Compound & Case & Theory & Remark & Result \\
\hline
elementary step H₂O* + Cl* → HCl* + OH* on Co/Si-terminated CoSi(100) & - & harmonic transition-state theory on r2SCAN+rVV10//rev-vdW-DF2 & the same calculation in rev-vdW-DF2 missed its lab check on barriers; the energy of spin polarization is rev-vdW-DF2's; only an estimate, as no saddle converged; the slab's lower magnetic state isn't used & log10 of the reverse rate coefficient in s⁻¹ per surface site at 300 °C, for unit coverages of the reacting species 11.9 \\
Bi-doped 4H-SiC (P6₃mc, 1.0×10²¹ cm⁻³, 2.08% of C sites substituted) & neutral dopants periodically arranged on hexagonal sites (4 Si neighbors, symmetry 3m), undoped lattice constants from r2SCAN, SOC omitted & r2SCAN & not checked against measurements; another form is close in energy, and other methods may prefer it & dopant scattering strength for electrons 0.00 eV from the band edge at scattering vector 1.18 Å⁻¹, as rms matrix element times cell volume 100 eV Å³ \\
non-crystalline SiO₂ of normal mass density from a bond-switching simulation & one H2 molecule, lowest-energy site in one cell, centered 2.81 Å from the nearest atom of the pristine glass, shortest contact H–O 2.57 Å & PBE0-D3(BJ) on r2SCAN+rVV10 geometries & not checked against measurements; the glass is a bond-switching model & insertion energy (from the gas phase, negative when bound) -0.14 eV \\
amorphous form of In₂O₃ & O atom (neighbours In at 2.05 Å (which has 4 O), In at 2.07 Å (5 O), In at 2.08 Å (5 O)), defect-free quenched configuration #2, spectral broadening 1 eV, measured ZnO peak used as the energy calibration standard & r2SCAN with half a core hole & not checked against measurements; a learned potential made the glass & O K-edge absorption cross section at the 1st of 2 peaks 1.06 Mb; O K-edge absorption cross section at the 2nd of 2 peaks 0.92 Mb \\
amorphous In-Ga mixed oxide with a molar In-to-Ga ratio of 2:1 & O atom (bonded to 3 In at 2.06 to 2.23 Å), pristine, quenched model 1 & r2SCAN & such values missed their lab check; a learned potential made the glass & ¹⁷O C_Q -2.99 MHz; η (EFG) 0.69 \\
isolated Cr atom on substrate-free 1H-MoS₂ single layer with a same-side S vacancy pair on nearest-neighbour sites of the upper face & - & r2SCAN+rVV10 & this method missed its lab check & binding energy at the most stable site, relative to the free atom (positive = bound) 2.94 eV; transition-state energy for penetration relative to the free atom 0.18 eV; formation energy at the most stable site, referenced to bulk Cr 0.80 eV; formation energy of the pass-through transition state, referenced to bulk Cr 3.93 eV; energy at the most stable site relative to an adatom on the pristine sheet -1.57 eV; transition-state energy of through-layer migration, adatom on the pristine layer as reference 1.55 eV \\
AlMe2Cl adsorbed on hydroxylated bixbyite Y2O3(111), with 3.1 bridging OH per nm² & coverage 0.52 × 10¹⁴ cm⁻², molecular state & r2SCAN+rVV10 & not checked against measurements; counts from the monomer, though the vapour can be largely dimers & E_slab+ads − E_slab − E_ads,free -3.38 eV \\
SiH4 adsorbed on Si(111), with one CH3 on each top Si atom & coverage 0.87 per nm², intact & RPA@PBEsol//r2SCAN+rVV10 & not checked against measurements & E_slab+ads − E_slab − E_ads,free -0.10 eV \\
amorphous InGaZnO4 (cooled at 3 K/ps) & O atom (bonded to 3 In; 3.37 Å from the defect) at interstitial H (charge +1; as a hydroxyl; nearest metals Ga at 2.5 Å, Ga at 2.6 Å, In at 2.6 Å, In at 2.7 Å and In at 2.7 Å) & r2SCAN & not checked against measurements; a learned potential made the glass; without the cell's charged background, about 0.2 eV higher per unit of positive charge; with the core hole its sign may differ & initial-state O 1s binding energy relative to the average for oxygen in the defect-free film -0.48 eV; change in the atom's initial-state O 1s binding energy on introducing the defect 0.23 eV \\
gas-phase unimolecular decomposition of the MoO₂Cl₂(OH₂) cation to MoO₂Cl(OH₂) + Cl⁺ & - & ωB97M-V//ωB97X-D3(BJ) & not checked against measurements & energy of dissociation at 0 K 5.99 eV \\
amorphous HfO2 with 6.7 OH per nm² & reaction OH* + BuSH → SBu* + H2O (BuSH = butanethiol), 1.19 nm² cell & optB88-vdW//r2SCAN+rVV10 & r2SCAN+rVV10 missed its lab check on barriers; a lower path may exist; one patch of a glass that a learned potential made & E_a from the adsorbed state 0.53 eV; TS energy relative to separated reactants -0.64 eV \\
the reaction RuO2* → RuO* + O* on Ru(0001) & - & RPBE//rev-vdW-DF2 & this method puts whole depositions too far uphill & reaction energy with each species adsorbed separately -0.72 eV \\
second transition state in the aqueous oxidation of the Si-H bond of Si(SiH3)(OH)2-H (a cluster model of silicon) by peracetic acid & 3 further explicit waters, etchant at 1 mol/L, multistep oxidation; at this point: H transfer & ωB97M-V/SMD//B3LYP-D4 & - & bond order (Wiberg) of the Si–H linkage to the departing fragment 0.85; q_IAO(central Si) 1.22 e; q_IAO(leaving H) -0.22 e \\
gas-phase reaction Mo(PhMe)2 → Mo(cyclo[C(CH2)CHCHCHCHCH])(PhMe) + H & - & a collision-limit estimate on ωB97M-V//PBE0-D3(BJ) with Lindemann falloff & not checked against measurements & log10 of the upper limit to the rate constant in s⁻¹ at 300 °C in 100 Pa of N₂ -15.4 \\
clean (001)-oriented C54 TiSi₂ surface & surface Ti atom (bonded to 8 Si, and to N of the adsorbate; level with the adsorbate-free surface's top heavy atom) beside intact adsorbed NH3, adsorbate coverage of 0.64 per nm² & r2SCAN+rVV10 & the thin slab distorts; the surface is metastable, as it has a lower form & smallest bonded Ti–Si distance 2.57 Å; largest bonded Ti–Si distance 2.92 Å; Ti–N bond length to the adsorbate 2.24 Å \\
the reaction Ir(CH2CHCH2)2* → Ir(CH2CHCH2)(CH2CHCH)* + H* on Al/Ir-terminated IrAl(110) & - & optB88-vdW//rev-vdW-DF2 & this method puts whole depositions too far uphill; a bond is so stretched that an adsorbate may be little more than its pieces & reaction energy with each species adsorbed separately -0.94 eV \\